MnZn [Pm-3m], on the lattice of AgZn by WC -> density of electronic states g(E) within roughly 0.2 eV on either side of the Fermi level 0.818 states/eV per atom, ⟨v_F⟩ 3.579 10⁵ m/s, spin polarization around the Fermi energy -48.44 %, largest local magnetic moment (spin contribution) 3.456 Bohr magnetons [observed: unstrained Mn0.50Zn0.50 (alloy, β1, CsCl type, Pm-3m): ordered moment 3.4 μB (for Mn, canted, total Mn moment, neutron diffraction)]
Bi2Te3-type In2Te3 [R-3m] by LDA (VWN) -> density of electronic states g(E) within roughly 0.2 eV on either side of the Fermi level 0.295 states/eV per atom
HfTi3 [Imm2, orthorhombic], +2.4% uniaxial strain along [100], other dimensions held by vdW-DF2 -> density of electronic states g(E) within roughly 0.2 eV on either side of the Fermi level 1.213 states/eV per atom, ⟨v_F⟩ 2.429 10⁵ m/s, elastic strain energy 5.702 meV/atom, tension-positive uniaxial stress 3.586 GPa
Ti4Si3Ge [P2/m, monoclinic], +1.2% biaxial strain in the (001) plane by revPBE -> density of electronic states g(E) within roughly 0.2 eV on either side of the Fermi level 0.565 states/eV per atom, elastic strain energy 2.182 meV/atom, avg. in-plane stress (+ = tension) 1.721 GPa